Relaxed structures from a DFT study of the reaction AlMe2(OiPr) → AlMe(OiPr)* + Me* (dissociative adsorption) on bare Co(0001)

They can include metastable forms and reference structures, such as a clean host or a free molecule. Learned potentials proposed many of the starting structures, and made any amorphous part.

A slab (AlC5Co64H13O, net moment 114.8 μB), relaxed in r2SCAN+rVV10 with the first 32 atoms held:
84
Lattice="9.8533 0 0 -4.9267 8.5332 0 0 0 25" pbc="T T F"
Co 0 1.422 6
Co 2.463 1.422 6
Co 4.927 1.422 6
Co 7.39 1.422 6
Co -1.232 3.555 6
Co 1.232 3.555 6
Co 3.695 3.555 6
Co 6.158 3.555 6
Co -2.463 5.689 6
Co 0 5.689 6
Co 2.463 5.689 6
Co 4.927 5.689 6
Co -3.695 7.822 6
Co -1.232 7.822 6
Co 1.232 7.822 6
Co 3.695 7.822 6
Co 1.232 0.711 8.001
Co 3.695 0.711 8.001
Co 6.158 0.711 8.001
Co 8.622 0.711 8.001
Co 0 2.844 8.001
Co 2.463 2.844 8.001
Co 4.927 2.844 8.001
Co 7.39 2.844 8.001
Co -1.232 4.978 8.001
Co 1.232 4.978 8.001
Co 3.695 4.978 8.001
Co 6.158 4.978 8.001
Co -2.463 7.111 8.001
Co 0 7.111 8.001
Co 2.463 7.111 8.001
Co 4.927 7.111 8.001
Co 7.384 1.428 10.046
Co 1.232 3.557 10.049
Co 1.235 7.825 10.049
Co -0.002 1.427 10.054
Co 2.473 1.41 10.095
Co 4.9 1.413 10.102
Co -1.231 3.563 10.061
Co 3.696 3.562 10.052
Co 6.155 3.558 10.051
Co -2.465 5.692 10.055
Co -0.003 5.697 10.05
Co 2.461 5.691 10.058
Co 4.924 5.696 10.06
Co -3.694 7.827 10.061
Co -1.24 7.846 10.095
Co 3.695 7.823 10.058
Co 1.2 0.71 11.999
Co 6.177 0.708 11.969
Co 8.612 0.712 11.967
Co -0.003 2.847 11.972
Co 2.455 2.857 11.965
Co 4.937 2.874 11.976
Co 7.392 2.85 11.979
Co -1.235 4.985 11.977
Co 1.227 4.98 11.977
Co 3.692 4.984 11.982
Co 6.156 4.981 11.976
Co -2.475 7.095 12
Co -0.001 7.109 11.968
Co 2.464 7.107 11.977
Co 4.921 7.108 11.992
Co 3.723 0.735 12.214
O 3.718 0.882 14.171
Al -2.692 8.407 14.323
H 4.906 2.538 14.352
H 6.309 0.496 14.518
H 0.554 1.913 14.669
H -1.415 6.159 14.82
H 9.594 0.363 14.91
C 0.689 0.892 15.036
C 4.574 1.693 14.985
H -3.151 5.961 15.087
C -2.318 6.664 15.172
C 5.785 0.886 15.4
H 2.927 2.816 15.807
H 5.484 0.036 16.017
H 6.489 1.504 15.96
H 0.883 0.963 16.117
C 3.792 2.25 16.156
H -2.177 6.878 16.242
H 3.443 1.44 16.804
H 4.425 2.911 16.75

A slab (AlC5Co64H13O, net moment 114.8 μB), relaxed in r2SCAN+rVV10 with the first 32 atoms held:
84
Lattice="9.8533 0 0 -4.9267 8.5332 0 0 0 25" pbc="T T F"
Co 0 1.422 6
Co 2.463 1.422 6
Co 4.927 1.422 6
Co 7.39 1.422 6
Co -1.232 3.556 6
Co 1.232 3.556 6
Co 3.695 3.556 6
Co 6.158 3.556 6
Co -2.463 5.689 6
Co 0 5.689 6
Co 2.463 5.689 6
Co 4.927 5.689 6
Co -3.695 7.822 6
Co -1.232 7.822 6
Co 1.232 7.822 6
Co 3.695 7.822 6
Co 1.232 0.711 8.001
Co 3.695 0.711 8.001
Co 6.158 0.711 8.001
Co 8.622 0.711 8.001
Co 0 2.844 8.001
Co 2.463 2.844 8.001
Co 4.927 2.844 8.001
Co 7.39 2.844 8.001
Co -1.232 4.978 8.001
Co 1.232 4.978 8.001
Co 3.695 4.978 8.001
Co 6.158 4.978 8.001
Co -2.463 7.111 8.001
Co 0 7.111 8.001
Co 2.463 7.111 8.001
Co 4.927 7.111 8.001
Co -1.24 3.559 10.05
Co -0.003 5.691 10.05
Co -0.005 1.42 10.052
Co 2.455 1.428 10.054
Co 4.921 1.42 10.053
Co 7.386 1.424 10.067
Co 1.226 3.559 10.053
Co 3.691 3.56 10.056
Co 6.156 3.562 10.053
Co -2.469 5.712 10.084
Co 2.459 5.693 10.056
Co 4.917 5.694 10.053
Co -3.68 7.814 10.105
Co -1.256 7.811 10.096
Co 1.227 7.827 10.054
Co 3.694 7.828 10.053
Co 1.208 0.738 11.997
Co 3.698 0.725 11.967
Co 6.155 0.713 11.987
Co 8.616 0.712 11.987
Co -0.006 2.849 11.967
Co 2.463 2.845 11.971
Co 4.925 2.845 11.979
Co 7.382 2.846 11.984
Co -1.225 4.962 11.966
Co 1.239 4.975 11.975
Co 3.699 4.979 11.973
Co 6.156 4.979 11.966
Co 0.028 7.105 11.971
Co 2.465 7.112 11.976
Co 4.903 7.114 12
Co -2.448 7.114 12.217
O -2.302 7.22 14.169
H -0.295 6.893 14.376
Al -3.94 7.946 14.361
H -1.49 4.726 14.54
H 1.825 1.905 14.718
H 4.68 5.665 14.811
H 0.09 1.76 15.021
C -1.204 6.816 15
C 1.049 1.243 15.111
H 3.592 7.029 15.088
C 4.628 6.692 15.181
C -1.391 5.374 15.419
H 3.971 0.264 15.813
H -0.533 5.025 15.997
H -2.296 5.266 16.023
H 1.252 1.11 16.184
C -1.075 7.772 16.167
H 4.868 6.666 16.255
H -0.206 7.509 16.773
H -1.961 7.721 16.806

A slab (AlC5Co64H13O, net moment 114.5 μB), relaxed in r2SCAN+rVV10 with the first 32 atoms held:
84
Lattice="9.8533 0 0 -4.9267 8.5332 0 0 0 25" pbc="T T F"
Co 0 1.422 6
Co 2.463 1.422 6
Co 4.927 1.422 6
Co 7.39 1.422 6
Co -1.232 3.555 6
Co 1.232 3.555 6
Co 3.695 3.555 6
Co 6.158 3.555 6
Co -2.463 5.689 6
Co 0 5.689 6
Co 2.463 5.689 6
Co 4.927 5.689 6
Co -3.695 7.822 6
Co -1.232 7.822 6
Co 1.232 7.822 6
Co 3.695 7.822 6
Co 1.232 0.711 8.001
Co 3.695 0.711 8.001
Co 6.158 0.711 8.001
Co 8.622 0.711 8.001
Co 0 2.844 8.001
Co 2.463 2.844 8.001
Co 4.927 2.844 8.001
Co 7.39 2.844 8.001
Co -1.232 4.978 8.001
Co 1.232 4.978 8.001
Co 3.695 4.978 8.001
Co 6.158 4.978 8.001
Co -2.463 7.111 8.001
Co 0 7.111 8.001
Co 2.463 7.111 8.001
Co 4.927 7.111 8.001
Co 4.927 1.423 10.047
Co 7.382 1.43 10.047
Co 1.228 3.56 10.046
Co 4.929 5.686 10.043
Co 3.69 7.823 10.04
Co 0.012 1.411 10.074
Co 2.442 1.414 10.087
Co -1.234 3.569 10.069
Co 3.696 3.556 10.056
Co 6.163 3.557 10.058
Co -2.463 5.695 10.083
Co -0.005 5.691 10.085
Co 2.463 5.698 10.058
Co -3.688 7.841 10.099
Co -1.226 7.819 10.075
Co 1.223 7.813 10.079
Co 3.716 0.746 11.955
Co 6.171 0.707 11.982
Co 8.598 0.711 11.972
Co -0.018 2.843 11.966
Co 4.935 2.847 11.98
Co 7.402 2.836 11.987
Co 2.468 2.868 11.97
Co 1.27 4.964 11.964
Co 3.703 4.99 11.986
Co 6.118 4.967 11.976
Co -2.46 7.084 12.043
Co 2.478 7.126 12.006
Co 4.914 7.091 11.972
Co 1.256 0.716 12.139
Co -1.231 4.986 12.055
Co -0.005 7.108 12.053
C -1.216 6.406 13.679
H -1.219 5.384 14.108
H -2.086 6.928 14.119
H -0.318 6.907 14.096
Al 4.655 8.36 14.08
O 1.288 0.656 14.236
H 2.031 2.556 14.388
H 3.882 0.934 14.608
C 1.902 1.671 15.038
C 3.267 1.188 15.479
H 2.949 7.143 15.523
C 3.749 7.856 15.736
H 0.032 2.402 15.829
H 3.79 1.969 16.035
H 3.174 0.302 16.112
H 8.226 0.196 16.218
C 1.002 2.056 16.195
H 4.435 7.396 16.453
H 1.456 2.864 16.771
H 0.84 1.205 16.861

A slab (AlC5Co64H13O, net moment 114.3 μB), relaxed in r2SCAN+rVV10 with the first 32 atoms held:
84
Lattice="9.8533 0 0 -4.9267 8.5332 0 0 0 25" pbc="T T F"
Co 0 1.422 6
Co 2.463 1.422 6
Co 4.927 1.422 6
Co 7.39 1.422 6
Co -1.232 3.555 6
Co 1.232 3.555 6
Co 3.695 3.555 6
Co 6.158 3.555 6
Co -2.463 5.689 6
Co 0 5.689 6
Co 2.463 5.689 6
Co 4.927 5.689 6
Co -3.695 7.822 6
Co -1.232 7.822 6
Co 1.232 7.822 6
Co 3.695 7.822 6
Co 1.232 0.711 8.001
Co 3.695 0.711 8.001
Co 6.158 0.711 8.001
Co 8.622 0.711 8.001
Co 0 2.844 8.001
Co 2.463 2.844 8.001
Co 4.927 2.844 8.001
Co 7.39 2.844 8.001
Co -1.232 4.978 8.001
Co 1.232 4.978 8.001
Co 3.695 4.978 8.001
Co 6.158 4.978 8.001
Co -2.463 7.111 8.001
Co 0 7.111 8.001
Co 2.463 7.111 8.001
Co 4.927 7.111 8.001
Co 2.452 1.422 10.042
Co 4.924 1.427 10.04
Co 7.393 1.426 10.048
Co -1.237 3.555 10.048
Co 2.464 5.691 10.046
Co -0.008 1.417 10.057
Co 1.226 3.555 10.055
Co 3.697 3.552 10.057
Co 6.149 3.568 10.079
Co -2.473 5.686 10.077
Co -0.003 5.712 10.084
Co 4.927 5.692 10.084
Co -3.695 7.82 10.083
Co -1.226 7.806 10.098
Co 1.209 7.818 10.076
Co 3.7 7.819 10.068
Co 3.68 0.733 11.971
Co 6.166 0.733 11.973
Co 8.603 0.706 11.986
Co 1.237 0.752 11.975
Co -0.008 2.836 11.979
Co 2.466 2.832 11.984
Co 4.929 2.825 12.007
Co 7.377 2.837 11.983
Co -1.216 4.944 11.955
Co 1.247 4.964 11.965
Co 3.661 4.952 11.963
Co -2.493 7.122 12.046
Co 2.466 7.127 11.966
Co 4.93 7.107 12.05
Co 6.154 4.985 12.053
Co -0.013 7.09 12.138
C 6.15 6.384 13.68
Al 4.906 0.328 14.079
H 6.136 5.355 14.095
H -2.817 6.877 14.122
H 5.263 6.895 14.105
O -0.072 7.095 14.236
H 1.224 5.518 14.397
H -1.103 4.699 14.61
C 0.511 6.065 15.042
H 4.71 2.415 15.521
C -0.578 5.11 15.481
C 4.913 1.363 15.734
H 2.055 7.346 15.84
H -0.156 4.273 16.04
H -1.304 5.627 16.113
H 5.886 1.302 16.23
C 1.28 6.665 16.202
H 4.157 1.005 16.44
H 1.765 5.876 16.78
H 0.611 7.219 16.865

A slab (AlC5Co64H13O, net moment 114.5 μB), relaxed in r2SCAN+rVV10 with the first 32 atoms held:
84
Lattice="9.8533 0 0 -4.9267 8.5332 0 0 0 25" pbc="T T F"
Co 0 1.422 6
Co 2.463 1.422 6
Co 4.927 1.422 6
Co 7.39 1.422 6
Co -1.232 3.555 6
Co 1.232 3.555 6
Co 3.695 3.555 6
Co 6.158 3.555 6
Co -2.463 5.689 6
Co 0 5.689 6
Co 2.463 5.689 6
Co 4.927 5.689 6
Co -3.695 7.822 6
Co -1.232 7.822 6
Co 1.232 7.822 6
Co 3.695 7.822 6
Co 1.232 0.711 8.001
Co 3.695 0.711 8.001
Co 6.158 0.711 8.001
Co 8.622 0.711 8.001
Co 0 2.844 8.001
Co 2.463 2.844 8.001
Co 4.927 2.844 8.001
Co 7.39 2.844 8.001
Co -1.232 4.978 8.001
Co 1.232 4.978 8.001
Co 3.695 4.978 8.001
Co 6.158 4.978 8.001
Co -2.463 7.111 8.001
Co 0 7.111 8.001
Co 2.463 7.111 8.001
Co 4.927 7.111 8.001
Co 4.926 1.42 10.047
Co 7.384 1.428 10.047
Co 1.229 3.56 10.044
Co 4.932 5.68 10.033
Co 3.688 7.824 10.033
Co 0.014 1.411 10.082
Co 2.438 1.411 10.094
Co -1.232 3.567 10.068
Co 3.696 3.554 10.054
Co 6.164 3.554 10.057
Co -2.465 5.695 10.082
Co -0.005 5.692 10.082
Co 2.466 5.698 10.058
Co -3.684 7.848 10.1
Co -1.225 7.819 10.078
Co 1.224 7.811 10.082
Co 4.914 7.078 11.942
Co 3.707 0.746 11.962
Co 6.167 0.707 11.982
Co 8.596 0.706 11.969
Co -0.01 2.844 11.969
Co 4.936 2.845 11.976
Co 7.403 2.836 11.983
Co 2.469 2.866 11.967
Co -1.233 4.987 12.047
Co 1.273 4.969 11.957
Co 3.703 4.99 11.987
Co 6.118 4.966 11.974
Co -2.462 7.086 12.046
Co 2.48 7.128 12.014
Co -0.005 7.107 12.056
Co 1.242 0.721 12.192
C -1.216 6.396 13.681
H -1.214 5.369 14.099
H -2.087 6.911 14.125
H -0.316 6.895 14.1
Al 4.576 8.146 14.072
O 1.173 0.499 14.298
H 3.378 2.053 14.476
H 1.097 3.202 14.516
H 3.603 0.521 15.341
C 1.589 1.305 15.412
C 3.091 1.486 15.37
H -0.235 2.475 15.433
C 0.848 2.629 15.418
H 2.8 7.096 15.583
C 3.685 7.713 15.757
H 3.44 2.039 16.245
H 8.289 0.085 16.282
H 1.319 0.741 16.316
H 1.128 3.226 16.289
H 4.351 7.162 16.429

A slab (AlC5Co64H13O, net moment 114.5 μB), relaxed in r2SCAN+rVV10 with the first 32 atoms held:
84
Lattice="9.8533 0 0 -4.9267 8.5332 0 0 0 25" pbc="T T F"
Co 0 1.422 6
Co 2.463 1.422 6
Co 4.927 1.422 6
Co 7.39 1.422 6
Co -1.232 3.556 6
Co 1.232 3.556 6
Co 3.695 3.556 6
Co 6.158 3.556 6
Co -2.463 5.689 6
Co 0 5.689 6
Co 2.463 5.689 6
Co 4.927 5.689 6
Co -3.695 7.822 6
Co -1.232 7.822 6
Co 1.232 7.822 6
Co 3.695 7.822 6
Co 1.232 0.711 8.001
Co 3.695 0.711 8.001
Co 6.158 0.711 8.001
Co 8.622 0.711 8.001
Co 0 2.844 8.001
Co 2.463 2.844 8.001
Co 4.927 2.844 8.001
Co 7.39 2.844 8.001
Co -1.232 4.978 8.001
Co 1.232 4.978 8.001
Co 3.695 4.978 8.001
Co 6.158 4.978 8.001
Co -2.463 7.111 8.001
Co 0 7.111 8.001
Co 2.463 7.111 8.001
Co 4.927 7.111 8.001
Co -1.233 3.549 10.03
Co 0.009 5.702 10.043
Co 2.465 5.693 10.045
Co -0.001 1.424 10.094
Co 2.45 1.419 10.07
Co 4.924 1.427 10.053
Co 7.395 1.413 10.066
Co 1.227 3.555 10.061
Co 3.69 3.556 10.05
Co 6.154 3.576 10.083
Co -2.49 5.675 10.077
Co 4.943 5.694 10.104
Co -3.699 7.833 10.078
Co -1.237 7.821 10.053
Co 1.227 7.831 10.057
Co 3.695 7.828 10.076
Co -1.2 4.979 11.949
Co 3.688 0.71 11.972
Co 6.167 0.726 11.98
Co 2.453 2.843 11.973
Co 4.925 2.833 11.976
Co 7.408 2.829 11.972
Co -0.017 2.894 11.998
Co 1.222 4.982 11.988
Co 3.671 4.981 11.963
Co -2.421 7.083 11.973
Co -0.005 7.108 11.99
Co 2.425 7.099 11.968
Co 4.912 7.141 12.024
Co 1.224 0.709 12.054
Co 8.626 0.718 12.066
Co 6.126 4.981 12.159
C -4.916 8.523 13.675
H 0.904 0.5 14.091
H 8.989 0.488 14.135
Al -2.02 4.331 14.083
H 4.958 7.493 14.081
O 6.217 5.039 14.259
H 4.622 2.876 14.526
H 4.252 5.313 14.716
C 5.14 4.87 15.192
H -0.125 3.389 15.5
C 4.87 3.401 15.455
C -1.112 3.798 15.73
H 5.744 2.92 15.901
H 4.026 3.283 16.139
H 5.682 6.679 16.241
H -1.674 3.038 16.281
H -0.972 4.651 16.4
C 5.466 5.633 16.463
H 6.339 5.196 16.954
H 4.626 5.592 17.158
